Calculated properties

At the r²SCAN level, a single H trapped at an O vacancy in amorphous In–Sn–O with an In:Sn cation ratio of 5:1 (charge -1, with H bonded to In at 1.80 Å, In at 2.19 Å, and 2.48 Å from the nearest O) (remark: a learned potential made the glass; this method's wavenumbers just missed their lab check) shows a highest harmonic wavenumber of H of 1576 cm^-1 and a Bader charge on H of -0.50 e.
At the r²SCAN level, one H atom captured in an O vacancy in a-InGaMgO_x (In:Ga:Mg = 1:1:1) (charge -1, with H bonded to Ga at 1.57 Å, Mg at 1.83 Å, and 2.38 Å from the nearest O) (remark: a learned potential made the glass; this method's wavenumbers just missed their lab check) shows a highest harmonic wavenumber of H of 2073 cm^-1 and a Bader charge on H of -0.55 e.
At the r²SCAN level, interstitial hydrogen in amorphous indium hafnium oxide (In:Hf = 5:1) (charge -1, with H bonded to In at 1.83 Å, In at 1.86 Å, Hf at 2.28 Å, and 2.39 Å from the nearest O) (remark: a learned potential made the glass; this method's wavenumbers just missed their lab check) shows a highest harmonic wavenumber of H of 1771 cm^-1 and a Bader charge on H of -0.49 e.
At the r²SCAN level, an O vacancy holding one H in amorphous Ga-Sn oxide (Ga:Sn = 1:1) (charge +1, with H bonded to Sn at 1.93 Å, Sn at 2.04 Å, and 2.69 Å from the nearest O) (remark: a learned potential made the glass; this method's wavenumbers just missed their lab check) shows a highest harmonic wavenumber of H of 1190 cm^-1 and a Bader charge on H of -0.45 e.
According to r²SCAN, a single H trapped at an O vacancy in amorphous In–La–O with an In:La cation ratio of 5:1 (charge -1, with H bonded to In at 1.79 Å, and 2.31 Å from the nearest O) (remark: a learned potential made the glass; this method's wavenumbers just missed their lab check) has a highest harmonic wavenumber of H of 1544 cm^-1 and a Bader charge on H of -0.46 e.
According to r²SCAN, H interstitial in 3:1:2 (In:Hf:Zn) amorphous In-Hf-Zn oxide (charge -1, with H bonded to Zn at 1.65 Å, Zn at 1.78 Å, and 2.43 Å from the nearest O) (remark: a learned potential made the glass; this method's wavenumbers just missed their lab check) has a highest harmonic wavenumber of H of 1408 cm^-1 and a Bader charge on H of -0.40 e.
At the r²SCAN level, an O vacancy holding one H in amorphous In-Mg-Zn oxide (In:Mg:Zn = 3:1:2) (charge +1, with H bonded to In at 1.94 Å, In at 2.11 Å, and 2.72 Å from the nearest O) (remark: a learned potential made the glass; this method's wavenumbers just missed their lab check) shows a highest harmonic wavenumber of H of 1071 cm^-1 and a Bader charge on H of -0.45 e.
According to r²SCAN, interstitial hydrogen in amorphous tin zinc oxide (Sn:Zn = 2:1) (charge -1, with H bonded to Sn at 1.80 Å, Sn at 2.00 Å, and 2.37 Å from the nearest O) (remark: a learned potential made the glass; this method's wavenumbers just missed their lab check) has a highest harmonic wavenumber of H of 1700 cm^-1 and a Bader charge on H of -0.47 e.
According to r²SCAN, interstitial hydrogen in amorphous indium titanium oxide (In:Ti = 5:1) (charge -1, with H bonded to In at 1.82 Å, In at 1.92 Å, and 2.35 Å from the nearest O) (remark: a learned potential made the glass; this method's wavenumbers just missed their lab check) has a highest harmonic wavenumber of H of 1614 cm^-1 and a Bader charge on H of -0.41 e.